3C-silicon carbide (space group F-43m, #216), Si interstitial, 3C polytype, charge +3, spin 1/2, about C3v symmetry, nucleus: Si with 4 C at 1.82 to 1.83 Å and 6 Si at 2.38 to 2.40 Å, part of the defect and with the most spin by PBEsol on HSE06 geometries (remark: the cell is far too small for this state; the isotropic part lacks core polarization) -> isotropic ²⁹Si hyperfine parameter A<sub>iso</sub> -2.15 MHz, A<sub>dip</sub>(²⁹Si) (A∥ = A<sub>iso</sub> + 2A_dip) -1.95 MHz